DFT results

When Cs2Rb2KCuSb2 (R-3m) (-2% biaxial strain in the (10-10) plane) is calculated with HSE06, the strain along the (10$\bar{1}$0) plane normal is 1.673 %. When γ-indium(II) selenide (-2.4% biaxial strain in the (10-10) plane) is calculated with HSE06+D3, the strain along the (10$\bar{1}$0) plane normal is 1.091 %. We ran r²SCAN on W$_{7}$Co$_{6}$ (R$\bar{3}$m) (-1.2% biaxial strain in the (10-10) plane) and found that its strain along the (10$\bar{1}$0) plane normal is 1.162 %. We ran r²SCAN on CaSn2Bi2 (R-3m) (-3% biaxial strain in the (10-10) plane) and found that its strain along the (10$\bar{1}$0) plane normal is 2.185 %. When Ca$_{2}$AuO$_{2}$I (R$\bar{3}$m) (+1.5% biaxial strain in the (10-10) plane) is calculated with r²SCAN, the strain along the (10$\bar{1}$0) plane normal is -1.155 %. When HgCd$_{3}$Se$_{2}$Te$_{2}$ (R3m) (-3% biaxial strain in the (10-10) plane) is calculated with HSE06, the strain along the (10$\bar{1}$0) plane normal is 3.044 %.